DFT results

Crystal & Symmetry & Functional & Formation energy [eV per atom] \\
\hline
Co3Mn3Nb2O16 & P1 & r2SCAN+U & -1.85 \\
CaIrAl5 & P4/mmm, tetragonal & r2SCAN & -0.53 \\
Y3PoI7 & P3m1, trigonal & r2SCAN+rVV10 & -1.57 \\
La2Ni4CuSb3 & P-4m2, tetragonal & r2SCAN & -0.66 \\
Y10In3Te3 & P-62m, hexagonal & r2SCAN & -0.86 \\
CsBeCl3 & C2/m, monoclinic & r2SCAN+rVV10 & -2.05 \\
RaHfTeO6 & P-31c, trigonal & r2SCAN & -2.54 \\
NaZnPOS3 & P1, triclinic & r2SCAN & -1.13 \\
Cu3Zn2Al & Cmmm, orthorhombic & r2SCAN & -0.16 \\
K2HfSe3 & Cmcm & r2SCAN+rVV10 & -1.54 \\
Ni3FeS4 & P-43m & r2SCAN & -0.46 \\
Rb3CaPu2S6 & C2/m & r2SCAN+rVV10 & -1.94 \\
TaMoFe4 & P-3m1, trigonal & r2SCAN & 0.02 \\
KTlSe3 & Cmc21 & r2SCAN+rVV10 & -0.62 \\
Rb2Sc4O7 & P-31m, trigonal & r2SCAN & -3.27 \\
K4Au7Ge2 & R-3m, rhombohedral & r2SCAN & -0.37 \\
ordered Ba0.0625Sr0.0625Ca0.875 & Amm2, orthorhombic & r2SCAN & 0.01 \\
MgSn4Se5 & R-3m, rhombohedral & r2SCAN+rVV10 & -0.61 \\
Fe5Sn7 & I4mm & r2SCAN & 0.16 \\
AcPuN2Br & P2_1/m, monoclinic & r2SCAN & -1.74 \\
KTlAs2O7 & P1, triclinic & r2SCAN & -1.39 \\
AgRhCl6 & C2/m & r2SCAN+rVV10 & -0.62 \\
Ag3TaF8 & C222 & r2SCAN+rVV10 & -2.24 \\
RbCaCdCl5 & C2/c, monoclinic & r2SCAN+rVV10 & -2.14 \\
Ti4TaNb & P-1 & r2SCAN & 0.08 \\
La3NpO8 & Cmcm & r2SCAN & -3.42 \\
Ti4Rh5Pt4 & I4/m & r2SCAN & -0.84 \\
Rb3Tl3CoBr8 & R-3m, rhombohedral & r2SCAN+U+rVV10 & -1.26 \\
Li2PaPuO6 & R-3 & r2SCAN & -3.08 \\
TaMoSi & P-62m & r2SCAN & -0.57 \\
SrAl2Si2O8 & P2_1/c, monoclinic & r2SCAN & -3.27 \\
YFeSn2 & P-1 & r2SCAN & -0.25 \\